Simulation summary

With GLLB-SC, we obtain for Sc2GaN3 in C2/m an effective mass of electrons of 0.45 mₑ.

With PBE, we obtain for W$_5$TaN$_6$ in #6 ((001)-plane biaxial strain: +0.8%) a mean density of states in a window of roughly ±0.4 eV centred on E$_F$ of 0.482 states/eV per atom, an energy difference ΔE with respect to the unstrained lattice of 2.158 meV atom⁻¹ and a half-trace of the in-plane stress tensor (compression negative) of 4.360 GPa.